{"formula": "orthorhombic Au4 Hf3 In2 Zr1", "sg": "Amm2, orthorhombic", "xc": "r2SCAN", "mean distance from Zr to its 14 nearest neighbours [Å]": 3.186}